Q: What does rev-vdW-DF2 give for an ordered monolayer of the amine C18H39N (R-NH2 → RNH2*, R = octadecyl) on bare Cu(111) (remark: this kind of calculation missed its lab check)?
A: The surface coverage that minimizes the energy per molecule (out of 3.64, 4.55 and 5.21) is 3.64 molecules/nm².

Task: estimate the r²SCAN+rVV10 on rev-vdW-DF2 geometries result for an ordered monolayer of the alcohol C18H38O (R-OH → RO* + H*, R = octadecyl, H* on a surface anion) on Al₂O₃(0001) (α phase, clean surface) (remark: this kind of calculation missed its lab check).
Answer: surface coverage that minimizes the energy per molecule (out of 2.56, 3.41 and 5.11) 3.41 molecules/nm²

Task: estimate the r²SCAN+rVV10 on rev-vdW-DF2 geometries result for an ordered monolayer of the thiol C12H23F3S (R-SH → RS* + H*, R = 12,12,12-trifluorododecyl, H* on a surface anion) on clean (001) surface of monoclinic HfO₂ (remark: this kind of calculation missed its lab check; at one density or more, includes a rearrangement of the surface).
Answer: coverage Γ with the lowest energy per adsorbed molecule (2.53 or 3.79) 2.53 molecules/nm²

Task: estimate the BEEF-vdW on rev-vdW-DF2 geometries result for an ordered monolayer of the thiol C12H26S (R-SH → RS* + ½ H2, R = dodecyl) on unmodified tungsten (110) (remark: this kind of calculation missed its lab check).
Answer: surface coverage that minimizes the energy per molecule (out of 3.54, 4.04 and 4.72) 3.54 molecules/nm²

Task: estimate the rev-vdW-DF2 result for an ordered monolayer of the thiol C12H26S (R-SH → RS* + H*, R = dodecyl, H* on a surface anion) on bare rutile TiO2(110) (remark: this kind of calculation missed its lab check; sensitive to the slab's thickness; at one density or more, not every molecule is bonded to the surface; at one density or more, protons moved, so the layer isn't quite the equation's product).
Answer: surface coverage that minimizes the energy per molecule (out of 2.61, 3.49 and 5.23) 2.61 molecules/nm²

Q: What does rev-vdW-DF2 give for an ordered monolayer of the phosphonic acid C11H25O3P (R-PO(OH)2 → RPO3H* + H*, R = undecyl, H* on a surface anion) on bare (111) surface of Cu₂O (remark: this kind of calculation missed its lab check; a non-stoichiometric surface may be more stable; at one density or more, not every molecule is bonded to the surface; at one density or more, protons moved, so the layer isn't quite the equation's product; at one density or more, includes a rearrangement of the surface)?
A: The coverage Γ with the lowest energy per adsorbed molecule (3.23 or 4.84) is 3.23 molecules/nm².

Task: estimate the rev-vdW-DF2 result for an ordered monolayer of the amine C12H27N (R-NH2 → RNH2*, R = dodecyl) on bare monoclinic WO3(001) (remark: this kind of calculation missed its lab check).
Answer: coverage Γ with the lowest energy per adsorbed molecule (1.84 or 3.69) 3.69 molecules/nm²

Task: estimate the r²SCAN+rVV10 on rev-vdW-DF2 geometries result for an ordered monolayer of the phosphonic acid C2H7O3P (R-PO(OH)2 → RPO3H* + ½ H2, R = ethyl) on unmodified molybdenum (110) (remark: this kind of calculation missed its lab check).
Answer: surface coverage that minimizes the energy per molecule (out of 3.58, 4.09 and 4.77) 4.77 molecules/nm²

Q: What does r²SCAN+rVV10 on rev-vdW-DF2 geometries give for an ordered monolayer of the amine C12H27N (R-NH2 → RNH2*, R = dodecyl) on unmodified cobalt (0001) (remark: this kind of calculation missed its lab check)?
A: The surface coverage that minimizes the energy per molecule (out of 3.81, 4.76 and 5.44) is 3.81 molecules/nm².

Q: What does r²SCAN+rVV10 on rev-vdW-DF2 geometries give for an ordered monolayer of the phosphonic acid C11H25O3P (R-PO(OH)2 → RPO3H* + ½ H2, R = undecyl) on bare (100) surface of TiN (remark: this kind of calculation missed its lab check)?
A: The surface coverage that minimizes the energy per molecule (out of 3.2, 3.74 and 4.48) is 4.48 molecules/nm².